Co3Ag2Al (space group C2/m) by PBEsol => heat of formation 0.15 eV atom⁻¹
Nb2AuC (space group R-3m), +1.5% isotropic strain within the (10-10) plane by LDA => density of states N(E) averaged over approximately EF ± 0.2 eV 0.482 states/eV per atom, mean Fermi velocity ⟨vF⟩ 4.852 10⁵ m/s, E_strained − E_unstrained 7.441 meV atom⁻¹, average in-plane normal stress (+ tensile, − compressive) 5.611 GPa
La2ZrNbGe2 (space group Immm) by PBEsol => lowest q = 0 optical phonon frequency ν_opt (minus sign if imaginary) 73.06 1/cm
AlBiSe3 (space group C2/m) by rVV10 (remark: without LO-TO splitting) => ω_max(Γ) 350 1/cm
Ti3Au (space group P4/mmm), +2% isotropic strain within the (001) plane by EAM (force field) (remark: doubtful: it relaxed to a cell whose proportions differ from the given one's by over 8%) => E_strained − E_unstrained 2.577 meV atom⁻¹, average in-plane normal stress (+ tensile, − compressive) 1.075 GPa
VTaSi (space group P4/nmm), lattice fixed to that of HfTaSi by LDA => density of states N(E) averaged over approximately EF ± 0.2 eV 1.011 states/eV per atom
Mg2Nb2S7 (space group C2/m) by HSE06 => heat of formation -1.02 eV atom⁻¹
MoW5Ru2C2N2 (space group C2) by r2SCAN => heat of formation 0.00 eV atom⁻¹